A C atom (in C8H13Pt; bonded to H, 2 C and Pt; one of 2 alike) of reacted Pt(MeCp)Me3 (split into C8H13Pt (on Ga and N) and CH3 (on Ga)) on clean GaN(10-10) (adsorption density 1.01 nm⁻²) was studied in HSE06 ΔSCF on r²SCAN+rVV10 geometries (remark: its lab check passed, but had no case like this; other products may be lower), where its core-level C 1s binding energy (from the vacuum level of the adsorbate-free surface, calibrated to one measured line) equals 289.84 eV. Within PBEsol ΔSCF on r²SCAN+rVV10 geometries, a C atom (in CH3; bonded to 3 H, and to Cu of the surface) of reacted Hf(MeCp)2Me(OMe) (split into C13H17HfO (on O) and CH3 (on Cu)) on clean Cu2O(111) (adsorption density 0.81 nm⁻²) (remark: its lab check passed, but had no case like this; another termination may be more stable; the surface is metastable, as it has a lower form; includes a rearrangement of the slab; other products may be lower) is found to have a core-level C 1s binding energy (from the vacuum level of the adsorbate-free surface, calibrated to one measured line) of 288.05 eV. Within r²SCAN ΔSCF on r²SCAN+rVV10 geometries, a C atom (in C4H8O; bonded to H, O and C, and to C of the surface) of reacted butanal (turned into C5H11O (with CH3 from the slab, on Si)) on a-SiO2 with 2.1 OSiMe3/nm² and 2.1 OH/nm² (adsorption density 0.69 nm⁻²) (remark: its lab check passed, but had no case like this; one small patch, and a learned potential made the glass; the surface is metastable, as it has a lower form; other products may be lower) is found to have a core-level C 1s binding energy (from the vacuum level of the adsorbate-free surface, calibrated to one measured line) of 291.20 eV. Within PBEsol ΔSCF on r²SCAN+rVV10 geometries, a C atom (bonded to 3 H and C; C-C 1.53 Å; one of 2 alike) of intact adsorbed AlEt3 on pristine W(110) (adsorption density 0.88 nm⁻²) (remark: its lab check passed, but had no case like this; at best metastable, as a reacted form is lower) is found to have a core-level C 1s binding energy (from the Fermi level, calibrated to one measured line) of 284.63 eV. A C atom (bonded to 3 H and Al; one of 3 alike) of intact adsorbed AlMe3 on AlN(10-10), with one OH on each top Al and one H on each top N (coverage 1.08 per nm²) was studied in r²SCAN ΔSCF on r²SCAN+rVV10 geometries (remark: its lab check passed, but had no case like this; the surface is metastable, as it has a lower form), where its core-level C 1s binding energy (from the vacuum level of the adsorbate-free surface, calibrated to one measured line) equals 287.48 eV. Within r²SCAN ΔSCF on r²SCAN+rVV10 geometries, a C atom (in a molecule with no bond to the surface; bonded to 3 H and C; one of 4 alike) of intact adsorbed SiH2(NEt2)2 on hydroxylated α-Al2O3 (0001) facet with bridge-bonded OH at a surface concentration of 15.3/nm² (adsorption density 0.73 nm⁻²) (remark: its lab check passed, but had no case like this) is found to have a core-level C 1s binding energy (from the vacuum level of the adsorbate-free surface, calibrated to one measured line) of 289.24 eV. A C atom (bonded to 3 H and S) of intact adsorbed MeSH on bare monoclinic ZrO2(-111) (coverage 0.75 per nm²) was studied in HSE06 ΔSCF on r²SCAN+rVV10 geometries (remark: its lab check passed, but had no case like this; at best metastable, as a reacted form is lower), where its core-level C 1s binding energy (from the vacuum level of the adsorbate-free surface, calibrated to one measured line) equals 290.92 eV. A C atom (bonded to 3 H and C; one of 2 alike) of intact adsorbed AlMe2(OiPr) on 4H-SiC(0001), with one OH on each top Si atom (coverage 1.02 per nm²) was studied in r²SCAN ΔSCF on r²SCAN+rVV10 geometries (remark: its lab check passed, but had no case like this; an idealized termination), where its core-level C 1s binding energy (from the vacuum level of the adsorbate-free surface, calibrated to one measured line) equals 289.46 eV, its core-level C 1s binding-energy shift (relative to the substrate's own line) equals 1.81 eV, its initial-state part of the C 1s shift (relative to the substrate's own line) equals -0.27 eV and its final-state (screening) part of the C 1s shift (relative to the substrate's own line) equals 2.08 eV.